Calculated properties

compound; space group; functional; result
BaCaMg2Ni; P4/mmm; r2SCAN meta-GGA; "imaginary part of the interband dielectric function at 3 eV 8.4; imaginary part of the interband dielectric function at 5 eV 3.5"
NbFeRuIr; Pmmm, #47; r2SCAN meta-GGA; "imaginary part of the interband dielectric function at 0.5 eV 75; imaginary part of the interband dielectric function at 0.75 eV 58; imaginary part of the interband dielectric function at 1 eV 45; imaginary part of the interband dielectric function at 1.25 eV 36; imaginary part of the interband dielectric function at 1.5 eV 31; imaginary part of the interband dielectric function at 2 eV 38"